AgSc4AlSe8 in P-42m, -2.4% uniaxial strain along [100]
functional: SevenNet-l3i5 (machine-learned potential)
atomic volume: 30.4 Å3/atom

Ag2 Au4 In3 in No. 12
functional: PET-OMAD-S (machine-learned potential)
atomic volume: 18.9 Å3/atom

Hg1 S3 Te1 Zn3 in No. 156
functional: PET-MAD-S 1.6+D3(BJ) (machine-learned potential)
atomic volume: 22.9 Å3/atom

Hf3Rh2CoAl3 in P-62m
functional: r2SCAN
atomic volume: 16.2 Å3/atom

Ge2 La2 N2 Pd1 Pt1 in No. 115, +0.8% uniaxial strain along [110]
functional: PET-OMat-S (machine-learned potential)
atomic volume: 17.9 Å3/atom

Pb1 S3 Se2 Zn4 in No. 12
functional: PBEsol
atomic volume: 19.1 Å3/atom

In2 S1 Sn1 in No. 25
functional: SevenNet-0 (machine-learned potential)
remark: doubtful: it relaxed to a cell whose proportions differ from the given one's by over 8%
atomic volume: 32.5 Å3/atom

MgAlBr6 in Fm-3m
functional: PBEsol
atomic volume: 33.3 Å3/atom